Ir3 Se8 (space group R-3) by RPBE (remark: −1.67 eV on another face) → DFT-RPBE ΔΔE_ads(H − O) -2.59 eV
SrCu4As2 (space group R-3m) by RPBE (remark: +0.49 eV and −0.43 eV on other faces) → DFT-RPBE ΔΔE_ads(H − O) -0.28 eV
Ge2 Rh3 Si1 (space group P1) by RPBE → DFT-RPBE ΔΔE_ads(H − O) -0.35 eV